Computed values

hybrid DFT (HSE06) gives L12 CrNi3 (under uniaxial strain of +2% in the [001] direction) a mean density of states in a window of roughly ±0.2 eV centred on EF of 0.599 states/eV per atom, a spin polarization near the Fermi level of 4.92 % and a highest spin magnetic moment among all atomic sites of 3.247 μ_B.

DFT (PBEsol) predicts that Ga3In2N4Sb (space group No. 8) has a mean density of states in a window of roughly ±0.2 eV centred on EF of 0.120 states/eV per atom.

DFT (r2SCAN) predicts that intermetallic BaAuGa3 (space group No. 107) has a mean density of states in a window of roughly ±0.2 eV centred on EF of 0.395 states/eV per atom.

N12 gives intermetallic HfCdZn4 (space group No. 123) a mean density of states in a window of roughly ±0.2 eV centred on EF of 0.307 states/eV per atom.